{"compound": "Sr2SnO4", "space_group": "Cmce", "system": "As substituting for O (4-fold site), 1 in 16", "method": "vdW-DF-C09", "remark": "doubtful", "total magnetic moment per cell [μB]": 0.333, "highest spin moment of any atom [μB]": 0.095}
{"compound": "NaBiF₆", "space_group": "R3̄", "system": "barium substitutional on sodium, sublattice concentration 1/4", "method": "SCAN+rVV10", "remark": "doubtful: the moment doesn't fit the electron count, so bands are partly filled on this k-mesh", "total magnetic moment per cell [μB]": 0.530, "highest spin moment of any atom [μB]": 0.044}
{"compound": "anosovite-type Ta₃N₅", "system": "ruthenium substitutional on tantalum (site 2 of 2), sublattice concentration 1/18", "method": "DFT (r2SCAN)", "total magnetic moment per cell [μB]": 3}
{"compound": "Li₂ClBr", "space_group": "P4̄m2", "system": "sulfur substitutional on bromine, sublattice concentration 1/8", "method": "WC", "total magnetic moment per cell [μB]": 1, "highest spin moment of any atom [μB]": 0.742}
{"compound": "Ag₂Ga₂Se₃Te", "space_group": "C2", "system": "antimony substitutional on selenium (site 1 of 2), sublattice concentration 1/12", "method": "DD-RSH-CAM", "remark": "doubtful", "total magnetic moment per cell [μB]": 1, "highest spin moment of any atom [μB]": 0.386}
{"compound": "CuNi₂TeO₆", "space_group": "R3", "system": "bismuth substitutional on copper, sublattice concentration 1/4", "method": "DFT (r2SCAN)", "total magnetic moment per cell [μB]": 2, "highest spin moment of any atom [μB]": 1.654}
{"compound": "Y2I2Cl", "space_group": "C2/m", "system": "Hf substituting for Y (next to 1 Cl), 1 in 12", "method": "r²SCAN+D3(BJ)-ATM", "total magnetic moment per cell [μB]": 1, "highest spin moment of any atom [μB]": 0.488}
{"compound": "MgNi₄O₈", "space_group": "R3̄m", "system": "phosphorus substitutional on oxygen (3-fold site), sublattice concentration 1/16", "method": "DFT (r2SCAN)", "remark": "not the ground state; doubtful: the moment doesn't fit the electron count, so bands are partly filled on this k-mesh", "total magnetic moment per cell [μB]": 4.366, "highest spin moment of any atom [μB]": 1.674}